DFT results

crystal; symmetry; theory; average volume per atom [Å³ per atom]
ZrSi2O6; P-31m; DFT-PBEsol; 9.5